Calculated properties

Calculations on ErHCl (R-3m) with r2SCAN+rVV10 yield a Vzz at the H nucleus of 0.04 ×10²¹ V/m², a Vzz at the Cl nucleus of -0.18 ×10²¹ V/m², a chlorine electric field gradient (EFG) asymmetry parameter of 0.00, a modulus of the chlorine nuclear quadrupole coupling e²Qq/h of 0.352 MHz and a max. NQR freq. (Cl) of 0.176 MHz.
With r²SCAN, we obtain for La2RhGe (Amm2) an electronic DOS at the Fermi energy of 0.91 per eV per atom.
With r2SCAN shifted to the HSE06 gap, we obtain for Cu2TeSeS2 (Cmc2_1) a calculated absorption onset relative to the band gap of 0.24 eV, a direct absorption onset at α = 10 μm⁻¹ of 1.64 eV, an α_direct at λ = 589 nm of 50 per μm and an ideal solar cell efficiency for a 0.5 μm thick absorber with direct absorption only of 25.0 %.
Calculations on Ba3GeN (C2/m) with r2SCAN+rVV10 yield a formation energy relative to the convex hull of 72 meV per atom, a cohesion energy of 3.73 eV per atom and a ρ of 5.03 g/cm^3.
With r²SCAN, we obtain for CoNbP2 (Pnma) an ε1 at 633 nm of 11 and an imaginary dielectric function ε2(633 nm) of 17.
With r2SCAN+rVV10 shifted to the HSE06 gap, we obtain for Sn2Se3 (Pnma) a refractive index in the long-wavelength limit of 3.42, a high-frequency dielectric constant of 11.7, an optical constant n at 589 nm of 3.86, an optical anisotropy Δn in the long-wavelength limit of 0.073, a birefringence value (Δn) at λ = 589 nm of 0.154 and a direct absorption onset at α = 1 μm⁻¹ of 0.88 eV.
With r²SCAN, we obtain for AuPd5Mg6 (Cmmm) an electronic DOS at the Fermi energy of 0.36 per eV per atom.
With r2SCAN+rVV10, we obtain for Mo2NbSe2S4 (R3m) a ratio of bulk to shear moduli (K/G) of 1.63, a longitudinal wave speed cL of 4.25 km/s, a speed of sound (transverse waves) of 2.47 km/s, an average elastic wave velocity vm of 2.74 km/s, a T_Debye of 304 K and an amorphous limit of the lattice thermal conductivity of 0.71 W/(m K).